At the HSE06 ΔSCF on r2SCAN geometries level, an O atom (neighbours Ga at 1.96 Å (which has 5 O), Zn at 2.09 Å (6 O), In at 2.19 Å (6 O), In at 2.23 Å (6 O)) in a-InGaZnO4 (cooling rate 270 K/ps) (sample 7, generated by quenching, no defect introduced) (remark: not checked against measurements; a learned potential made the glass) shows a core-electron binding energy shift ΔCEBE of O 1s from the O mean in the defect-free film of -0.46 eV.
According to r2SCAN ΔSCF, a pair made of substitutional Sn on the Si site and Li at an interstitial site in low quartz (SiO2) (charge +1, atom: O with 1 Si at 1.63 Å, 1 Li at 1.96 Å and 1 Sn at 1.96 Å, 2.0 Å from the defect) (remark: such values missed their lab check) has an O 1s core-level shift relative to the perfect crystal of 0.74 eV, an initial-state contribution to the O 1s core-level shift relative to the perfect crystal of 1.34 eV and a final-state relaxation contribution to the O 1s BE shift from the perfect-lattice value of -0.60 eV.